We ran r²SCAN on a Si vacancy near the SiO2/4H-SiC(1-100) interface (2.8 Å into the 4H-SiC from interface 1, at a site bonded to 4 C, Fermi level at the VBM of 4H-SiC, against Si) (remark: one site in one model; not checked against measurements) and found that its formation energy (charge -1) is 8.50 eV, its formation energy (charge -2) is 10.38 eV, its formation energy (charge -3) is 12.91 eV and its formation energy (charge -4) is 16.04 eV.
We ran RPBE on an O_Si center in OsSi (#221) (remark: not checked against measurements; only metastable, as the same atoms are lower as a pair) and found that its formation energy relative to that of O's most stable site (extreme Os-rich limit, where a native defect costs no energy) is 0.07 eV.
When 3C-SiC (F-43m) with Be on 3.12% of the Si sites (1.5×10²¹ cm⁻³) (periodic array of neutral dopants, at the undoped r2SCAN lattice, site symmetry 3m, no spin-orbit coupling) is calculated with TASK on r²SCAN geometries (remark: not checked against measurements; another form is close in energy, and other methods may prefer it; its carriers are neither clearly free nor bound), the magnetic moment per dopant is 0.96 μB, the magnetic moment on Be is 0.03 μB and the magnetic moment on Be's neighbors is 0.40 μB.
When the reaction NiCp(NO)* → Ni(cyclo[CCHCHCHCH])(NO)* + H* on Al/Ni-terminated NiAl(110) precovered with 12.8 Al per nm² (0.94 nm² cell) is calculated with harmonic transition-state theory on optB88-vdW//rev-vdW-DF2 (remark: the same calculation in rev-vdW-DF2 missed its lab check on clean surfaces' barriers; the surface itself rearranges; the barrier may be too low, as DFT didn't follow the whole path; may be too fast, as any rise to the separated fragments isn't counted), the log10 of the forward rate constant in s⁻¹ (200 °C) is -4.6, the log10 of the forward rate constant in s⁻¹ (300 °C) is -1.6, the log10 of the forward rate constant in s⁻¹ (400 °C) is 0.5 and the log10 of the reaction probability per collision from the gas (300 °C) is 0.0.
We ran r²SCAN ΔSCF on r²SCAN+rVV10 geometries on a C atom (in a molecule with no bond to the surface; bonded to 3 H and Si; one of 3 alike) of intact adsorbed SiMe3(NMe2) on hydroxylated α-Al2O3(0001) surface with 15.3 bridging OH groups per nm² (coverage 0.73 per nm²) (remark: not checked against measurements) and found that its core-level C 1s binding-energy shift (relative to C bonded to 3 H and Si in gaseous SiMe3(NMe2)) is -0.80 eV, its initial-state part of the C 1s shift (relative to C bonded to 3 H and Si in gaseous SiMe3(NMe2)) is 0.07 eV and its final-state (screening) part of the C 1s shift (relative to C bonded to 3 H and Si in gaseous SiMe3(NMe2)) is -0.87 eV.
We ran r²SCAN on Li interstitial near the amorphous Al2O3/amorphous InGaZn4O7 interface (1.3 Å into the amorphous Al2O3 from interface 1, bonded to 4 O at charge +1) (remark: one site in one model; shallow levels aren't counted) and found that its stable charge across the gap of amorphous InGaZn4O7 is 1 e.
When Li_Ga–Ge_Ga in GaN (in its lowest form at each charge) is calculated with HSEsol (remark: not checked against measurements), the lowest principal value of the elastic dipole (positive if it expands the crystal) (charge 0) is -1.3 eV, the middle principal value of the elastic dipole (positive if it expands the crystal) (charge 0) is 2.2 eV and the highest principal value of the elastic dipole (positive if it expands the crystal) (charge 0) is 2.4 eV.
We ran LAK on r²SCAN geometries on an O atom (bonded to 2 In and 1 Zn; 2.51 Å from the defect) at interstitial H (charge -1; as H on metal; nearest metals In at 1.8 Å, In at 1.9 Å, Zn at 2.7 Å, Zn at 3.4 Å and In at 3.4 Å) in amorphous 5:1:3 indium-gallium-zinc oxide (remark: such values missed their lab check; a learned potential made the glass; usually not the lowest form at this charge; includes a lasting rearrangement of the glass) and found that its quadrupole coupling C_Q of ¹⁷O is 4.74 MHz.
We ran r²SCAN+rVV10//rev-vdW-DF2 on SiH3 adsorbed on Ni-terminated δ-Ni2Si(100) (axes b < a < c) precovered with 7.6 CH3 per nm² (1.05 nm² cell) (remark: the same calculation in rev-vdW-DF2 missed its lab check on clean surfaces; the search may have missed a lower arrangement of the layer) and found that its formation energy (against SiH4(g) and H2(g)) is -0.42 eV and its change in adsorption energy from the clean surface (positive if weaker) is 1.78 eV.
When the reaction Co(tmeda)Cl2* → Co(tmeda)Cl* + Cl* on Co(0001) (tmeda: tetramethylethylenediamine) is calculated with harmonic transition-state theory on optB88-vdW//rev-vdW-DF2 (remark: the same calculation in rev-vdW-DF2 missed its lab check on barriers; a pose with a barely broken bond is lower; the path may not begin at the reactant's pose; it probably has a faster way to split; no saddle was found on the path; further bonds break past the saddle), the log10 of the backward rate constant in s⁻¹ (300 °C, per site at unit coverages) is 12.1.
We ran r²SCAN+rVV10 on monoclinic (P21/c) ZrO2 with Y on 3.12% of the cation sites, Gd on 3.12% of the cation sites and compensating vacancies on 1.56% of the O sites (stress-free, one quasi-random Zr30YGdO63 cell) (remark: not checked against measurements) and found that its mean optical permittivity is 4.79.
We ran r²SCAN+rVV10 on an O atom (bonded to H and C; donating an H bond to O) of intact adsorbed acetic acid on bare (010) β-Ga2O3 (coverage 0.73 per nm²) (remark: the surface is metastable, as it has a lower form; at best metastable, as a reacted form is lower; a bond of the surface opens) and found that its bond length O-H is 1.01 Å, its bond length O-C is 1.35 Å, its hydrogen-bond length from H to its acceptor (donated to O) is 1.50 Å and its height above the adsorbate-free surface's top heavy atom is 1.9 Å.
We ran r²SCAN+rVV10 on a single Fe adatom on bare CoSi2(111), ending in a Si-Co-Si trilayer (unreacted with the surface) (remark: this method missed its lab check) and found that its binding energy against the free atom (positive if bound) is 5.55 eV.
We ran r²SCAN on interstitial O at the coincidence interface of Al-terminated θ-CuAl2(001) with O-terminated α-quartz SiO2(0001) (one solute atom per 1.08 nm², matched at 3:5 surface cells, rotated by 15°, SiO2 strained by 3.5% and -0.4%) (remark: this method missed its lab check; an idealized interface, with no sites tried inside the SiO2; the partner has distorted; the conductor would break within itself first; the fracture surfaces are metastable; the bare oxygen-rich face may have a lower form) and found that its Rice-Wang change in the work of separation per solute atom (negative if embrittling) (solute on the CuAl2 fracture surface) is 0.38 eV.
We ran r²SCAN on an In atom (neighbours O at 2.05, 2.13 and 2.21 Å; nearest metal Zn at 2.95 Å; 2.86 Å from the defect) with the most spin in its sphere at an O vacancy holding one H (charge 0; as H on metal; the missing O was bonded to 2 In and 1 Zn; nearest metals Zn at 1.9 Å, In at 2.1 Å, In at 2.9 Å, In at 3.2 Å and In at 3.4 Å) in amorphous indium zinc oxide with an atomic In:Zn ratio of 1:1 (remark: not checked against measurements; a learned potential made the glass; it may ionize in a larger cell; this method's Ga and In couplings were 30 to 70% too small in two measured radicals; the isotropic part lacks core polarization; this form is never the stable one in HSE06) and found that its isotropic ¹¹⁵In hyperfine coupling is 7072 MHz, its principal ¹¹⁵In hyperfine value (smallest in size) is 6984 MHz, its principal ¹¹⁵In hyperfine value (middle in size) is 6986 MHz and its principal ¹¹⁵In hyperfine value (largest in size) is 7246 MHz.
When lanthanum and tungsten co-doped HfO2, monoclinic P21/c polymorph, 6.25% and 3.12% of cation sites respectively (stress-free, one quasi-random Hf29La2WO64 cell) is calculated with r²SCAN, the mean static permittivity (at fixed strain) is 19.6, the lowest principal static permittivity (at fixed strain) is 15.7, the middle principal static permittivity (at fixed strain) is 20.3 and the highest principal static permittivity (at fixed strain) is 22.8.
We ran r²SCAN+rVV10 on r²SCAN geometries on one impact of a neutral 50 eV Ar atom on tetragonal α-cristobalite SiO2(101) with single silanols (4.9 per square nanometre) and 2.5 added HF per square nanometre (incident along the normal, aimed at a point 0.1 Å from the highest Si atom, on a line that passes 0.65 Å from F 0.4 Å above the top and 0.10 Å from Si 1.1 Å below the top, slab at 0 K) (remark: not checked against measurements; a longer run might end differently; an atom too slow to escape was removed all the same; one trajectory, not a mean) and found that its lasting energy change (of the relaxed slab and whatever left it, at rest, over the untouched slab and the free projectile) is 5.08 eV.
When mixed H/Br-terminated Ge(110), made from the one-H-per-top-Ge-atom surface by replacing 2.2 H per nm² with Br (1.36 nm² cell) is calculated with HSE06//r²SCAN+rVV10 (remark: r2SCAN+rVV10 missed its lab check on level shifts), the shift of the vacuum level from the unmodified surface (against the potential deep in the slab) is 0.67 eV.
We ran harmonic transition-state theory on rev-vdW-DF2 on CH3CH(CH3)OH* → CH3C(CH3)OH* + H* on Ru(0001) precovered with 5.9 Cl/nm² (1.02 nm² cell) (remark: this method missed its lab check on clean surfaces' barriers; the barrier may be too high, as the path starts above the reactants' lowest state; the barrier may be too low, as DFT didn't follow the whole path; may be too fast, as any rise to the separated fragments isn't counted) and found that its log10 of the forward rate constant in s⁻¹ (200 °C) is 0.0, its log10 of the forward rate constant in s⁻¹ (300 °C) is 2.4, its log10 of the forward rate constant in s⁻¹ (400 °C) is 4.1 and its log10 of the reaction probability per collision from the gas (300 °C, if the layer doesn't block it) is -6.5.
When a Sr_Hf center in HfZrO4 (#7) (net spin 1 μB at charge -1 and 0 μB at charge -2) is calculated with HSE (remark: one charge is never the lowest (negative U); such values missed their lab check), the effective phonon energy (charge -1, along the -1/-2 configuration coordinate) is 31 meV, the relaxation energy (charge -2, from the geometry of charge -1) is 1.66 eV, the Huang Rhys factor (charge -2, from the geometry of charge -1) is 46, the effective phonon energy (charge -2, along the -1/-2 configuration coordinate) is 32 meV and the emission width at 0 K (electron capture at charge -1) is 0.64 eV.
When an O atom (bonded to 1 In and 2 Ga; 2.65 Å from the defect) at an O vacancy holding one H (charge -1; as H on metal; the missing O was bonded to 1 In, 2 Ga and 1 Zn; nearest metals Ga at 1.5 Å, Zn at 1.7 Å, In at 2.4 Å, Ga at 2.5 Å and Ga at 2.9 Å) in InGaZnO4 (amorphous) is calculated with r²SCAN (remark: such values missed their lab check; a learned potential made the glass; it may ionize in a larger cell; metals trap two of the electrons, and in HSE06 such forms are almost never as stable as charge +1), the quadrupole coupling C_Q of ¹⁷O is 4.63 MHz and the field-gradient asymmetry η is 0.49.
When an F atom (in F5W; bonded to W; F-W 1.87 Å) of the adsorbed product of the step O-H* + WF6 → O-WF5* + HF on GaAs(110) surface with every topmost Ga capped by one OH and every topmost As by one H (coverage 0.74 per nm²) is calculated with HSE06 ΔSCF on r²SCAN+rVV10 geometries (remark: its lab check passed, but had no case like this; the surface is metastable, as it has a lower form; the product may have lower forms; less sure, as electrons probably drifted into a level that the hole pulls down), the core-level F 1s binding energy (from the vacuum level of the adsorbate-free surface, calibrated to one measured line) is 689.80 eV.
We ran HSE06 on r²SCAN geometries on Ir interstitial in a-Ta3N5 (charge +3, Fermi level at mid-gap, mean over cells' lowest sites) (remark: not checked against measurements; a learned potential made the glass) and found that its solution energy (against a free Ir atom) is -7.07 eV.
When the polar dissociation of an isolated Sb(NCO)3 molecule to Sb(NCO)2⁺ and NCO⁻ by electron impact is calculated with B2GP-PLYP-D3(BJ)//ωB97X-D3(BJ) (remark: not checked against measurements), the thermochemical threshold energy at 0 K is 7.85 eV.